[PBEsol on rescaled r2SCAN geometries] elemental rhodium in Fm-3m, cleavage fracture on a (111) plane decorated with Cu_Rh substitutional defects, Cu coverage 4.0 atoms nm⁻² or 1 per 4 primitive 1×1 cells, no net cell charge, cleavage through a 2.19 Å interlayer gap (remark: not checked against measurements; may be of another magnetic state): change in unrelaxed cleavage energy per Cu atom with respect to the pristine crystal = -0.35 eV, peak cohesive stress in unrelaxed cleavage, approximated by the stress at r2SCAN's peak-stress opening = 35.3 GPa, estimated change in peak cohesive stress (σ_max − σ_max,pure)/σ_max,pure at the r2SCAN peak-traction opening = -6.7 %
[r²SCAN] trinickel silicide in Pm-3m, Ga_Ni (remark: not checked against measurements): solution energy of Ga relative to bulk Ga and bulk Ni = 0.16 eV
[rev-vdW-DF2] a 5-layer stack of MoSe2 in AbA BcB AbA CaC AbA stacking, sites lettered from the bottom, anions in capitals (remark: not checked against measurements; sensitive to the choice of valence shells): per-interface interlayer cohesive energy = 22.60 meV Å⁻²
[rev-vdW-DF2 on r2SCAN+rVV10 geometries] Si4O5N2 in the amorphous state, one NH3 molecule, at one cell's bottleneck, in a ring of 8 Si, 3 N and 5 O atoms, centred 2.03 Å from the nearest atom of the undisturbed glass, closest contact H to O 1.94 Å (remark: not checked against measurements; a learned potential made the glass; a lower path may be missing): activation energy for permeation, from the gas phase to the top of the easiest path through the glass = 1.53 eV, activation energy for diffusion, from the most stable site to the top of the easiest path through the glass = 2.27 eV
[one-shot HSE06 on r2SCAN+rVV10 orbitals and geometries] T-phase (P42/nmc) Hf0.5Zr0.5O2 (100) film with 8 layers of metal ions and vacuum on both sides, orientation given in the axes of a 3.6 × 3.6 × 5.2 Å cell, Hf planes alternating with Zr planes, 1 HF per surface, in-plane cell area 37 Å² (remark: not checked against measurements; it may have no barrier to the lower form; sensitive to the arrangement of H; only metastable; the k-mesh can miss a band edge): ionisation energy (mean of both faces) = 8.29 eV, electron affinity averaged over both surfaces = 2.44 eV, theoretical band gap Eg (counting any surface states) = 5.85 eV
[DD-RSH-CAM] baddeleyite-type hafnium(IV) oxide, Sc_Hf (remark: a further charge may be stable; this method missed its lab check): most positive thermodynamically stable charge state = 2 e
[HSE06] Bi3SbTe6 in R-3m, F_Te, ordered compound, not a random alloy, Wyckoff site 3a, 6 × Bi at d_avg = 3.26 Å (remark: spin-orbit coupling matters here, and is left out; a charge may not be stable; this method missed its lab check): ε(1-/1+) − Ev = 0.62 eV, Ec − ε(1-/1+) = 0.10 eV
[optB88-vdW//rev-vdW-DF2] dissociation of adsorbed Si2H6 into adsorbed SiH3SiH2 and H on the O-covered, Si-terminated Mo3Si(110) surface (17.0 O nm⁻²), supercell area of 1.35 nm² (remark: the same calculation in rev-vdW-DF2 missed its lab check on clean surfaces' barriers; the surface itself rearranges; the layer rearranges into a lower form than its reference; it may split as it lands; the layer has a lower arrangement that the search missed; the barrier may be too high, as the path starts above the reactants' lowest state; counts from the reactant's rearranged layer; the top may be too high, as its layer is in a higher form than the reactant's; the search may have missed a lower arrangement of the layer; may include a further rebuilding of the surface): intrinsic activation energy of the surface step, from the adsorbed reactant = 4.46 eV
[RPBE] dipalladium silicide in P-62m, Fe2P-type, uniaxial tension along [10-10], other stress components relaxed (remark: not checked against measurements; the structure may change to another form before the highest stress; in r2SCAN an instability sets in before the peak): nominal tensile strain at the stress maximum = 47.5 %
[rev-vdW-DF2 on r2SCAN+rVV10 geometries] GeO2 in the amorphous state, one H2 molecule, at one cell's bottleneck, in a ring of 11 Ge and 11 O atoms, centred 2.15 Å from the nearest atom of the undisturbed glass, closest contact H to O 2.08 Å (remark: not checked against measurements; a learned potential made the glass): activation energy for permeation, from the gas phase to the top of the easiest path through the glass = 0.65 eV, activation energy for diffusion, from the most stable site to the top of the easiest path through the glass = 0.76 eV
[RPBE at r2SCAN's lattice] 3C-carborundum in F-43m, Al_Si–B_Si center, 3C polytype, charge -1, Cs symmetry, local vibrational mode: the 2nd highest of 2, mainly a stretch of C-B, in a phonon gap (remark: its lab check passed, but had no case like this): mode frequency (harmonic) = 689 cm^-1
[r²SCAN] zinc monoselenide in F-43m, iron on the zinc site at the undissociated screw dislocation, b = 1/2⟨110⟩, ξ ∥ ⟨110⟩, lowest-energy core among those found, 16.0 Å of line per defect (remark: not checked against measurements): Fermi level above the bulk VBM at which the defect at the core changes between charge states +1 and 0 = 0.54 eV, +1/0 charge-state transition energy in the bulk crystal, away from the dislocation, referenced to the bulk valence band edge = 0.43 eV